| crystal | symmetry | theory | remark | formation energy [eV atom⁻¹] |
|---|---|---|---|---|
| Pt3Pd3La4Ca2 | I4/mmm, #139 | r2SCAN+SOC | doubtful: it includes the strain energy of another functional's geometry | -0.91 |